DFT results

crystal & space group & case & functional & ΔH$_{f}$ [eV/atom] \\
\hline
LiAc$_{3}$GeTe$_{3}$ & I4$_{1}$32, cubic & - & r2SCAN+rVV10 & -1.52 \\
Nb$_{5}$SbSe$_{3}$ & P2$_{1}$/c, monoclinic & spin-unpolarized & r2SCAN+rVV10 & -0.70 \\